We ran rigid-ion Morse (force field) on Ba$_{2}$ZrTiO$_{6}$ (space group Fm-3m, No. 225) (+0.8% (110) biaxial strain) and found that its V/N is 14 Å³/atom.
When Hg$_{2}$SeTe (space group R3m, No. 160) is calculated with PBE+D3(BJ), the V/N is 32 Å³/atom.